* perovskite SrTiO₃:Ca (4 Ca_Sr per 8 f.u.), one quasi-random cell, stress-free, space group Pmm2: HSE06 on r2SCAN+rVV10 geometries (remark: not checked against measurements) calculated band gap 3.6 eV